DFT results

Q: What does r²SCAN give for Ti3Mo2C2N3 [R3m] (at 16 GPa)?
A: The a-axis length is 2.973 Å, the unit-cell parameter c is 37.21 Å, the calculated density is 7.023 g/cm^3, the average nearest-neighbor distance ⟨d_NN⟩ is 2.092 Å, the smallest first-neighbour distance of molybdenum is 2.103 Å and the maximum distance from Mo to its first-shell neighbors is 2.213 Å.